Computed values

[GGA-PBEsol] PbRa2BaF8 (space group P4/mmm, No. 123): K_0 = 62 GPa